PBEsol with spin-orbit coupling predicts that single-layer GeS with the SnS-type structure (at +4% strain along the zigzag axis with the other axis held, relaxed from a polar start) (remark: not checked against measurements) has a valence band maximum relative to the vacuum above (at 0.75 of the way from Γ to X) of -4.966 eV and a conduction band minimum relative to the vacuum above (at 0.80 of the way from Γ to X) of -3.491 eV.
r²SCAN+rVV10 gives an antiparallel bilayer of HfSe2 in AbC AcB stacking (at +2% biaxial strain, sites lettered from the bottom, anions in capitals) (remark: not checked against measurements) a VBM at Γ relative to the vacuum level above of -6.040 eV, a contribution of layer 1 from the bottom to the valence band maximum of 72 %, a contribution of layer 2 from the bottom to the valence band maximum of 28 %, an E_CBM at M w.r.t. the vacuum above the top surface of -4.918 eV, a projected weight of the lowest-energy conduction band state on layer 1 from the bottom of 11 % and a projected weight of the lowest-energy conduction band state on layer 2 from the bottom of 89 %.
DFT-LDA gives a 5-layer stack of BN in Ab Ca Ac Cb Bc stacking (sites lettered from the bottom, anions in capitals) (remark: not checked against measurements) an E_VBM − E_vac (top side) of -6.001 eV and an E_CBM − E_vac (top side) of -1.956 eV.
r²SCAN+rVV10 predicts that a 3-layer stack of GaS in AbbA BccB CbbC stacking (sites lettered from the bottom, anions in capitals) (remark: not checked against measurements) has a vacuum-aligned VBM (upper-side vacuum as zero, at 0.10 of the Γ-to-K path) of -6.051 eV, a contribution of layer 1 from the bottom to the valence band maximum of 25 %, a contribution of layer 2 from the bottom to the valence band maximum of 52 %, a contribution of layer 3 from the bottom to the valence band maximum of 24 %, an E_CBM at M w.r.t. the vacuum above the top surface of -3.877 eV and a projected weight of the lowest-energy conduction band state on layer 1 from the bottom of 16 %.